Calculated properties

We ran r²SCAN+rVV10 on AuPSe in No. 29 and found that its nearest neighbours (P–Se) is 2.29 Å and its nearest neighbours (Au–P) is 2.37 Å. When IrPd₂Al₈ in No. 12 is calculated with r²SCAN, the nearest neighbours (Ir–Al) is 2.48 Å and the nearest neighbours (Pd–Al) is 2.57 Å. We ran r²SCAN on Sr₂Cr₂OSe₂F₂ in No. 139 and found that its nearest neighbours (Cr–O) is 2.04 Å, its nearest neighbours (Sr–F) is 2.48 Å and its nearest neighbours (Cr–Se) is 2.75 Å. We ran r²SCAN on Sc₃C₂Sb in No. 194 and found that its nearest neighbours (Sc–C) is 2.22 Å and its nearest neighbours (Sc–Sb) is 3.22 Å.